Simulation summary

PBEsol run on HfFeAl5 (space group P4/mmm), -3.6% biaxial strain in the (110) plane finished: cell volume per atom = 15.2 A^3/atom
SCAN+rVV10 run on In2Al5As6P (space group R3m) finished: electron effective mass m* = 0.34 m₀
PBEsol run on Ag2CuAl2 (space group I4mm) finished: density of states N(E) averaged over approximately EF ± 0.2 eV = 0.291 states/eV per atom
HSE06 run on Cu3AsSe4 (space group I-42m) finished: computed band gap = 0.00 eV; vs measured: band gap = 0.88 eV (298 K)
PBEsol run on Ti2MoRh (space group Pm-3m) finished: E_f = -0.53 eV atom⁻¹
SevenNet-0 (machine-learned potential) run on Cs2AgCuTe2 (space group P-6m2) finished: cell volume per atom = 37.3 A^3/atom
PET-MAD-S 1.6 (machine-learned potential) run on Pb3SnS4 (space group Pmn2_1) finished: E_f = -0.64 eV atom⁻¹
rSCAN run on Hg3Mg5S7Se (space group P3m1), +2% (0001) biaxial strain finished: electron effective mass m* = 0.18 m₀
PET-OMAD-S (machine-learned potential) run on MoWSe6 (space group P4mm) finished: cell volume per atom = 32.1 A^3/atom
MACE-MPA-0 (machine-learned potential) run on In2PbMgCl6 (space group R-3) finished: elastic stiffness c44 = 9.69 GPa, ν_VRH = 0.343, vL (polycrystal) = 2.959 km s⁻¹, polycrystalline shear wave velocity = 1.446 km s⁻¹, Debye characteristic temperature from elastic data = 155.1 K
r2SCAN run on NbIr (space group P4/mmm), +2% axial strain along [001] at fixed cross-section (remark: doubtful: two programs disagree under PBEsol) finished: n at 589 nm = 4.582
HSE06+D3 run on Al2SeSCl2 (space group Pm), [010] axis strained uniaxially by +1.2% finished: computed band gap = 4.64 eV
PBEsol run on diiron phosphide (space group I4/mcm) finished: E_f = -0.36 eV atom⁻¹; vs measured: Fe2P (P-62m): formation enthalpy = -160.2 kJ/mol (298 K)
PBEsol run on Ta3Nb4Ir6 (space group R-3m), at the lattice parameters of Ta3Nb4Co6 finished: density of states N(E) averaged over approximately EF ± 0.4 eV = 0.702 states/eV per atom
PBEsol run on MnPtPdNi (space group P2/m) finished: E_f = -0.10 eV atom⁻¹
SevenNet-0 (machine-learned potential) run on CsRb2ReO4 (space group P-42_1m) finished: E_f = -1.58 eV atom⁻¹